First-principles data

We ran MACE-MPA-0 (machine-learned potential) on Ba2RuSnO6 in Fm-3m, cubic (at 6 GPa) and found that its mean atomic volume is 13.6 Å^3/atom.

When WSe3 in P4/ncc, tetragonal is calculated with revTPSS (remark: doubtful: it includes the strain energy of another functional's geometry), the ΔE_f is -0.03 eV/atom.